Simulation summary

[PBEsol] beta-magnesium molybdate, germanium substitutional on oxygen (Ge_O) (site 2 of 5), site fraction 1/32 (remark: doubtful: two programs disagree under PBEsol): largest local spin magnetic moment μ_spin = 0.412 μB